In experiments on Cs (bcc, Im-3m), the work function is 2.18 eV (single crystal, (110) face). When the (110) surface of Cs (Fm-3m) (16.1 Å film) is calculated with PBE+D3(BJ), the WF is 1.98 eV.

We ran GGA-PBE on the (100) surface of LiBeAs (P4/nmm) (11.2 Å film) (remark: doubtful: it includes the strain energy of another functional's geometry) and found that its surface energy γ is 0.57 J m⁻².

When Ti$_{2}$TaCo$_{9}$ (P4/mmm) is calculated with PET-OMat-S (machine-learned potential), the compression modulus is 195 GPa.

When rock-salt calcium monoselenide(110) surface (Fm$\bar{3}$m) (4.2 Å film) is calculated with GGA-PBE, the average distance from each atom to its closest neighbor is 2.791 Å, the geometric slab thickness excluding atomic radii is 2.264 Å and the closest atom–atom distance is 2.791 Å.

We ran GGA-PBE on Sb$_{\mathrm{Ge}}$ (site 1 of 3) in SnSi$_{5}$C$_{3}$Ge$_{3}$ (P1) (1 in 6) and found that its N(E) within ~0.4 eV of E$_{F}$ is 0.170 states/eV per atom.

We ran MACE-MPA-0 (machine-learned potential) on S$_{\mathrm{P}}$ in Al$_{5}$PAs$_{4}$ (R3m) (1 in 4) and found that its energy of substitution is -0.33 eV.

When a (100) thin film of K$_{5}$Ba$_{2}$Sb$_{3}$ (about 9 Å thick (on the ordered crystal's own axes)) is calculated with r²SCAN (remark: doubtful), the WF is 2.41 eV.

We ran PET-OMat-S (machine-learned potential) on Ti3Nb3Al2C4 (P-3m1) and found that its C$_{44}$ is 127.2 GPa.

When N substituting for B (site 3 of 3) in Ta5B6 (Cmmm) (8.33% N) is calculated with r2SCAN+SOC, the N(E) within ~0.4 eV of E$_{F}$ is 0.261 states/eV per atom.

In the lab, bulk LaSi2 (tetragonal, I41/amd) shows a band gap of 0 eV (a metal, no gap). When alpha-ThSi2-type lanthanum disilicide(100) surface (6.4 Å film) is calculated with GGA-PBEsol, the calculated band gap E$_{g}$ is 0.00 eV.

We ran GGA-PBE on Lu2TaNbO8 (P2) (remark: doubtful: it includes the strain energy of another functional's geometry) and found that its E$_{mix}$ (ref. LuTaO$_{4}$ and LuNbO$_{4}$, both P2/c) is 0.717 meV per atom.

When neutral Va$_{\mathrm{In}}$ in InGa$_{2}$AlO$_{6}$ (R3) (40-atom cell) is calculated with LDA, the total magnetic moment per cell is 3 Bohr magnetons and the maximum local spin moment is 0.358 Bohr magnetons.